According to r2SCAN, YHSe [P-6m2] (at 300 K) has a heat-carrier mean free path (median) of 57 nm, a median speed of heat-carrying phonons of 2.7 km s⁻¹ and a median phonon scattering time for heat-carrying modes of 21 ps.
According to r²SCAN+U, MgInVO₄ [#91] (at 300 K) has a heat-carrier mean free path (median) of 120 nm, a median speed of heat-carrying phonons of 3.5 km s⁻¹ and a median phonon scattering time for heat-carrying modes of 29 ps.
At the r2SCAN level, Cu₂MgIn₂S₅ [#8] (at 300 K) shows a heat-carrier mean free path (median) of 150 nm, a median speed of heat-carrying phonons of 2.4 km s⁻¹ and a median phonon scattering time for heat-carrying modes of 54 ps.
According to r2SCAN, magnesium germanium nitride (MgGeN₂) [#122] (at 300 K) has a heat-carrier mean free path (median) of 190 nm, a median speed of heat-carrying phonons of 4.8 km s⁻¹ and a median phonon scattering time for heat-carrying modes of 36 ps.
According to r²SCAN+rVV10, La₂AgGaSe₅ [#36] (at 300 K) has a heat-carrier mean free path (median) of 14 nm, a median speed of heat-carrying phonons of 1.7 km s⁻¹ and a median phonon scattering time for heat-carrying modes of 7.0 ps.
According to r²SCAN+U, ZnCoCr₄O₈ [#216] (at 600 K) has a heat-carrier mean free path (median) of 82 nm, a median speed of heat-carrying phonons of 3.8 km s⁻¹ and a median phonon scattering time for heat-carrying modes of 19 ps.
At the r2SCAN level, Lu₂ZrO₅ [#63] (at 300 K) shows a heat-carrier mean free path (median) of 84 nm, a median speed of heat-carrying phonons of 2.8 km s⁻¹ and a median phonon scattering time for heat-carrying modes of 24 ps.
According to r²SCAN+U, La₃MoO₆ [#148] (at 300 K) has a heat-carrier mean free path (median) of 100 nm, a median speed of heat-carrying phonons of 2.5 km s⁻¹ and a median phonon scattering time for heat-carrying modes of 29 ps.
According to r²SCAN+U, AlCrMoO6 [P42nm] (at 300 K) has a heat-carrier mean free path (median) of 58 nm, a median speed of heat-carrying phonons of 4.4 km s⁻¹ and a median phonon scattering time for heat-carrying modes of 10 ps.
According to r²SCAN+U, MgMnSiO₅ [#2] (at 300 K) has a heat-carrier mean free path (median) of 2.5 nm, a median speed of heat-carrying phonons of 2.8 km s⁻¹ and a median phonon scattering time for heat-carrying modes of 0.94 ps.
At the r2SCAN level, SiPN3 [Cc] (at 300 K) shows a heat-carrier mean free path (median) of 330 nm, a median speed of heat-carrying phonons of 5.7 km s⁻¹ and a median phonon scattering time for heat-carrying modes of 54 ps.
At the r²SCAN+rVV10 level, Ca3Te2Se [Immm] (at 300 K) shows a heat-carrier mean free path (median) of 48 nm, a median speed of heat-carrying phonons of 2.2 km s⁻¹ and a median phonon scattering time for heat-carrying modes of 22 ps.